Simulation summary

single Al adatom at an A step (with a square microfacet) of Cu(111) by r2SCAN+rVV10 (remark: this method missed its lab check on metal adatoms) => adsorption energy at the step's foot, from the free atom (negative if bound) -4.246 eV
Ru adatom on Ru(0001) at a B step with a triangular microfacet and Zn at every third edge site by r2SCAN+rVV10 (remark: this method missed its lab check on metal adatoms; the program warned about an electronic state; functionals disagree on its spin; the slab's magnetism may be an artefact; the added element's arrangement is assumed) => adsorption energy at the step's foot, from the free atom (negative if bound) -5.805 eV
single Rh adatom at a B-type step on Rh(111) with 50% Ta in the edge row, at every other site by RPBE (remark: the same calculation in r2SCAN+rVV10 missed its lab check on metal adatoms; the added element's arrangement is assumed) => adsorption energy at the step's foot, from the free atom (negative if bound) -4.806 eV